Computed values

We ran r²SCAN on Mo substituting for Ni at the Σ5 (310)[001] symmetric tilt grain boundary in NiAl with the CsCl structure (solute at the Ni site with the most free volume, 1 atom per 0.78 nm²) (remark: not checked against measurements) and found that its impurity segregation energy with respect to a substitutional lattice site in bulk NiAl (negative if bound) is -1.26 eV.

When Al substituting for Ni at the coincidence interface of NiAl(110) with Ru(0001) (one antisite atom per 0.93 nm², matched at 8:15 surface cells, rotated by 30°, Ru strained by -0.2% and -2.2%) is calculated with RPBE (remark: not checked against measurements; an idealized interface, with no sites tried inside the Ru), the minimum segregation energy over all sites, relative to a substitutional site in bulk NiAl (negative if bound) is -1.41 eV.

When S substituting for Al at the coincidence interface of NiAl(110) with Si-terminated 3C-SiC(111) (one solute atom per 1.16 nm², matched at 10:14 surface cells, rotated by 10.9°, SiC strained by 1.4% and -0.6%) is calculated with RPBE (remark: not checked against measurements; an idealized interface, with no sites tried inside the SiC), the minimum segregation energy over all sites, relative to a substitutional site in bulk NiAl (negative if bound) is -1.72 eV.

When Si substituting for Ni at the coincidence interface of NiAl(110) with bcc Ta(110) (Γ = 1/0.70 atoms/nm², 2:3 interface supercell, twisted by 0°, Ta lattice strained 0.1% and 0.1%) is calculated with GGA-PBEsol (remark: not checked against measurements; an idealized interface, with no sites tried inside the Ta; a lower, rearranged form isn't counted; the solute relaxes over 1 Å off that site), the minimum segregation energy over all sites, relative to a substitutional site in bulk NiAl (negative if bound) is -1.22 eV.